Q: What does r²SCAN+rVV10 give for Ge(100)-(2×1), with one H on each dimer atom, after adsorbing 6.3 O per nm² (1.28 nm² cell) (remark: a rebuilt layer, which a real surface needn't reach; from a provisional projection)?
A: The mean ICOHP of the intact back bonds to Ge before the modification (surface Ge bonded to 2 O of the added atoms) is -5.22 eV and the mean ICOHP of the intact back bonds to Ge after the modification (surface Ge bonded to 2 O of the added atoms) is -5.32 eV.